Simulation summary

With r2SCAN+rVV10, we obtain for the reaction In-O + H2 → In-H + H-O of one molecule with one In-O bond in In2O3 (amorphous) (reaction product at a typical 2.11 Å bond, attacked In 5-fold coordinated by O, leaving O bound to 4 In at 99°, 117° and 126° to the bond) (remark: a learned potential made the glass; other bonds change too; reducing the cations instead may be far more favourable) a partial charge of the attacked indium from Bader analysis of 1.74 e, a net atomic charge of the leaving O from Bader analysis of -1.29 e, a Bader charge of the molecule-derived attacking H of -0.34 e and a Bader effective charge of the H atom that undergoes transfer of 0.56 e.